Zr2Sn3S4Se6 (P3m1); PET-OMat-S+D3(BJ) (machine-learned potential); V/N 24.1 Å3/atom
MgZnO2 (R3m), at 10 GPa; PBEsol; V/N 11.1 Å3/atom
IrAg7 (Fm-3m), +1.5% (001) biaxial strain; CHGNet 0.3.0 (machine-learned potential); V/N 17.5 Å3/atom
Zn3SnTe4 (I-42m); r2SCAN; V/N 32.4 Å3/atom
Al3P2Sb (I-4m2); LDA; V/N 22.5 Å3/atom
InGa2Al3Sb6 (P3m1), at 1 GPa; MACE-MPA-0 (machine-learned potential); V/N 30.2 Å3/atom
In2BiSbS2 (Cm); vdW-DF3-opt1; V/N 28.7 Å3/atom
MgZn2Hg2Te5 (Imm2); LDA; V/N 31.0 Å3/atom